Calculated properties

In2Ti2O7 (C2/m) by DD-RSH-CAM with spin-orbit coupling => calculated energy gap 6.14 eV
Ni7Cu2 (P-3m1) by r2SCAN => calculated energy gap 0.00 eV
BaCuS3Y (Cmcm, no. 63) by HSE06 => calculated energy gap 2.09 eV
Br4Fe3O4Sb2 (Cmce, no. 64) by r2SCAN+U+rVV10 => calculated energy gap 2.34 eV
Ba3BiP (P21/c, no. 14) by HSE06 => calculated energy gap 1.11 eV
Ba4Hf3O10 (I4/mmm, no. 139) by DD-RSH-CAM with spin-orbit coupling => calculated energy gap 6.43 eV
In2Mg3S6 (R3, no. 146) by HSE06 => calculated energy gap 2.69 eV
F32Ge7In (I-43m, no. 217) by optB86b-vdW => calculated energy gap 0.00 eV
MgO5Sn2 (Cmcm, no. 63) by HSE06 => calculated energy gap 3.60 eV
GeP4SnZn2 (I-4, no. 82), start: r²SCAN by GW (G₀W₀@r2SCAN) => calculated energy gap 1.94 eV
Hg3Tl (Pm-3m, no. 221) by r2SCAN => calculated energy gap 0.00 eV
neodymium tantalate (C2/c, no. 15) by HSE06 (remark: 4f levels left out) => calculated energy gap 5.67 eV
AgAlSSe (Cc, no. 9) by HSE06 => calculated energy gap 2.70 eV
orthorhombic lanthanum tantalate by DD-RSH-CAM with spin-orbit coupling => calculated energy gap 5.99 eV
CeHCl2 (P63/mmc) by HSE06 => calculated energy gap 4.27 eV
orthorhombic barium metaplumbate by HSE06 => calculated energy gap 0.50 eV